Simulation summary

* Al₃NP₂ in P6₃mc: HSE calculated E_gap 0.9 eV
* MgHg2Se2Te in Imm2: HSE calculated E_gap 0.9 eV
* hexagonal Na₃Sb: GW (G0W0 from PBE) calculated E_gap 1.0 eV [measured: band gap 1.1 eV (α)]
* CsInSe2 in I-4m2: HSE formation energy from the elements -1.0 eV atom⁻¹
* MoPt2-type WPt₂, -0.75% uniaxial strain along [100]: GGA-PBEsol (remark: without LO-TO splitting) highest-frequency Γ mode without LO–TO splitting 190 1/cm
* In₃RhGa₂ in Immm, on the lattice of Mg3RhGa2: r²SCAN average DOS within approximately ±0.2 eV of the Fermi level 0.405 states/eV per atom
* HfTi₂V₆Mn₃ in Immm: HSE calculated E_gap 0.0 eV
* ZnTl₂SnAs₄ in I4̄2m, on the lattice of ZnTl2SnP4: GGA-PBEsol calculated E_gap 0.0 eV